[DFT-r2SCAN] ZrS (P4/nmm, No. 129): a-axis length = 3.601 Å, lattice constant c = 5.549 Å [lab value: a = 3.55, c = 6.31 Å (tetragonal)]
[DFT-r2SCAN] Y3Co2Sn3 (C2/m, No. 12), (0 1 0)-oriented surface, 6.5 Å slab: density of electronic states g(E) within roughly 0.2 eV on either side of the Fermi level = 0.908 states/eV per atom
[DFT-r2SCAN] U2N2Te (I4/mmm, No. 139), C substituting for N (C_N), site fraction 1/10: density of electronic states g(E) within roughly 0.4 eV on either side of the Fermi level = 0.738 states/eV per atom, spin polarization ratio near the Fermi energy = 99.35 %, cell spin magnetic moment = 19 μB, maximum site-projected spin moment = 1.931 μB
[vdW-DF-cx] MoReS2Te2 (Cm, No. 8) (remark: doubtful: it includes the strain energy of another functional's geometry): formation enthalpy = -0.48 eV atom⁻¹
[rVV10] NbS2Br2 (C2/m, No. 12), 2D sheet, 3 monolayers: cleavage energy = 0.31 J/m2
[DFT-PBEsol] Sr4ZnIn (P4/mmm, No. 123), (1 1 0)-oriented surface, 5.6 Å slab: density of electronic states g(E) within roughly 0.2 eV on either side of the Fermi level = 0.968 states/eV per atom
[HSE12s] Ta8Sn (I4/mmm, No. 139), (1 1 0)-oriented surface, 6.9 Å slab: theoretical electronic band gap = 0.00 eV
[mBEEF] Ag9In2Bi (P4/mmm, No. 123), neutral native In interstitial (In_i), 24-atom supercell, elemental reference states (remark: doubtful: it includes the strain energy of another functional's geometry): E_f = 1.86 eV
[DFT-PBEsol] CrPtPdNi (F222): density of electronic states g(E) within roughly 0.4 eV on either side of the Fermi level = 1.072 states/eV per atom, maximum site-projected spin moment = 2.334 μB
[HSE12] Sc2CF2 (R-3m, No. 166), 2D sheet, 3 monolayers: theoretical lowest direct bandgap = 2.726 eV
[r²SCAN+SOC] SrTe2 (I4/mcm, No. 140), (1 0 0)-oriented surface, 10.4 Å slab: ionization potential (IP) = 4.89 eV
[PET-OMat-S (machine-learned potential)] AlB2P2As (C2, No. 5), Se substituting for P (Se_P) (next to 2 Al and 2 B), site fraction 1/12: substitutional energy = 0.59 eV